Compound & Space group & Case & Method & Remark & Result \\
\hline
rhombohedral CoAuSi4 & R-3m & (11-20)-oriented surface, film 5.9 angstroms in thickness & DFT (PBEsol) & - & density of states within about 0.2 eV of the Fermi energy 0.451 states/eV per atom \\
tetragonal HfPd2 & I4/mmm & (1 1 0)-oriented surface, film 12.1 angstroms in thickness & DFT (PBE) & - & density of states within about 0.2 eV of the Fermi energy 0.543 states/eV per atom \\
orthorhombic CrFeTe2 & Imm2 & (0 1 0)-oriented surface, film 17.1 angstroms in thickness & DFT (PBE) & - & density of states within about 0.2 eV of the Fermi energy 0.791 states/eV per atom; DOS spin polarization near EF -13.34 %; largest atomic spin magnetic moment 3.393 μ_B \\
trigonal NiCdSn2 & P-3m1 & (10-10)-oriented surface, film 11.0 angstroms in thickness & vdW-DF2 & - & density of states within about 0.2 eV of the Fermi energy 0.598 states/eV per atom \\
fcc Ru & - & (1 1 0)-oriented surface, film 5.3 angstroms in thickness & optB86b-vdW & - & density of states within about 0.2 eV of the Fermi energy 1.374 states/eV per atom \\
orthorhombic Ti2ZnSi & Pmmm & (1 1 0)-oriented surface, film 6.8 angstroms in thickness & DFT (PBEsol) & - & density of states within about 0.2 eV of the Fermi energy 1.159 states/eV per atom \\
FeB-type TiSi & Pnma & (1 0 0)-oriented surface, film 12.9 angstroms in thickness & DFT (PBE) & - & density of states within about 0.2 eV of the Fermi energy 0.531 states/eV per atom \\
monoclinic IrAgTe4 & P2_1/c & (0 1 0)-oriented surface, film 13.2 angstroms in thickness & DFT (PBEsol) & - & density of states within about 0.2 eV of the Fermi energy 0.352 states/eV per atom \\
B2 MgSc & Pm-3m & (110) surface, 15.1 Å film & r2SCAN+rVV10 & - & density of states within about 0.2 eV of the Fermi energy 1.290 states/eV per atom \\
tetragonal MnFePtCo & P4mm & - & DFT (PBEsol) & - & density of states within about 0.2 eV of the Fermi energy 0.840 states/eV per atom; DOS spin polarization near EF -34.30 %; largest atomic spin magnetic moment 3.269 μ_B \\
C54 TiSi2 & Fddd & (010) surface, 6.1 Å film & DFT (PBE) & - & density of states within about 0.2 eV of the Fermi energy 0.616 states/eV per atom \\
orthorhombic Ca2PtZn & Amm2 & - & DFT (PBE) & - & density of states within about 0.2 eV of the Fermi energy 0.567 states/eV per atom; mean Fermi velocity ⟨vF⟩ 4.848 10⁵ m/s; polycrystalline shear modulus in the Voigt-Reuss-Hill approximation 20.75 GPa; polycrystalline Young's modulus (Hill) 53.99 GPa; Poisson's ratio νH in the Hill approximation 0.301; polycrystalline P-wave velocity 3.578 km/s \\
orthorhombic PtNiGeSi & Pmc2_1 & (0 1 0)-oriented surface, film 5.9 angstroms in thickness & DFT (PBE) & - & density of states within about 0.2 eV of the Fermi energy 0.620 states/eV per atom \\
Ti2CrN3 & I4/mmm & (110) surface, 6.3 Å film & DFT (PBE) & - & density of states within about 0.2 eV of the Fermi energy 0.286 states/eV per atom; DOS spin polarization near EF -4.80 %; largest atomic spin magnetic moment 2.425 μ_B \\
monoclinic CoNiGeSi & P2_1 & (1 0 0)-oriented surface, film 4.5 angstroms in thickness & DFT (r2SCAN) & - & density of states within about 0.2 eV of the Fermi energy 0.645 states/eV per atom \\
Au2Ag & P-3m1 & (0001) surface, 7.0 Å film & r2SCAN+rVV10 & - & density of states within about 0.2 eV of the Fermi energy 0.280 states/eV per atom \\
cubic Au & Im-3m & (1 1 0)-oriented surface, film 4.6 angstroms in thickness & PW91 & - & density of states within about 0.2 eV of the Fermi energy 0.310 states/eV per atom \\
hexagonal Mg3Sn & P6_3/mmc & (0001)-oriented surface, film 10.4 angstroms in thickness & DFT (PBE) & doubtful & density of states within about 0.2 eV of the Fermi energy 0.350 states/eV per atom \\
rhombohedral PtTe & R-3m & (11-20)-oriented surface, film 6.0 angstroms in thickness & DFT (PBEsol) & - & density of states within about 0.2 eV of the Fermi energy 0.691 states/eV per atom \\
hexagonal MnCoGe & P63/mmc & (11-20) surface, 8.2 Å film & optB86b-vdW & - & density of states within about 0.2 eV of the Fermi energy 0.883 states/eV per atom; DOS spin polarization near EF -15.15 %; largest atomic spin magnetic moment 2.934 μ_B \\
rocksalt YSb & Fm-3m & (0 0 1)-oriented surface, film 6.1 angstroms in thickness & revPBE & doubtful & density of states within about 0.2 eV of the Fermi energy 0.089 states/eV per atom \\
L12 AlCu3 & - & - & DFT (LDA) & - & density of states within about 0.2 eV of the Fermi energy 0.303 states/eV per atom; mean Fermi velocity ⟨vF⟩ 10.53 10⁵ m/s \\
W3Ge2Si4 & C2/m & - & PW91 & doubtful & density of states within about 0.2 eV of the Fermi energy 0.141 states/eV per atom \\
trigonal Pt2CuAl6 & P-3m1 & (10-10)-oriented surface, film 7.2 angstroms in thickness & DFT (PBE) & - & density of states within about 0.2 eV of the Fermi energy 0.442 states/eV per atom \\
TaMo3Se8 & Cm & sheet, 2 layers & rVV10 & - & density of states within about 0.2 eV of the Fermi energy 0.413 states/eV per atom \\
hexagonal TaAl & P-6m2 & (11-20)-oriented surface, film 5.9 angstroms in thickness & DFT (PBE) & - & density of states within about 0.2 eV of the Fermi energy 0.734 states/eV per atom \\
tetragonal Sc2Co & I4/mcm & (1 0 1)-oriented surface, film 10.5 angstroms in thickness & DFT (r2SCAN) & - & density of states within about 0.2 eV of the Fermi energy 1.099 states/eV per atom \\
tetragonal ordered In0.5Ga0.5Bi & P-4m2 & (0 0 1)-oriented surface, film 19.2 angstroms in thickness & WC & doubtful & density of states within about 0.2 eV of the Fermi energy 0.272 states/eV per atom \\
TiIrO4 & Cmmm & - & DFT (PBE) & - & density of states within about 0.2 eV of the Fermi energy 0.374 states/eV per atom \\
orthorhombic Ti2HfCN2 & Immm & (0 1 0)-oriented surface, film 6.7 angstroms in thickness & DFT (PBE) & - & density of states within about 0.2 eV of the Fermi energy 0.300 states/eV per atom \\
alpha-ZrSi & - & - & DFT (PBEsol) & - & density of states within about 0.2 eV of the Fermi energy 0.269 states/eV per atom \\
2H-TaS2 & P63/mmc & sheet, 4 layers & rVV10 & - & density of states within about 0.2 eV of the Fermi energy 0.824 states/eV per atom \\